{"formula": "AgPt5", "sg": "P4/mmm", "case": "on the lattice of AgAl5", "xc": "r²SCAN", "electrical resistivity at 300 K [micro-ohm cm]": 18.9}
{"formula": "Y4Au3Cd", "sg": "P4/mmm", "xc": "HSE", "ΔE_f [eV atom⁻¹]": -0.78}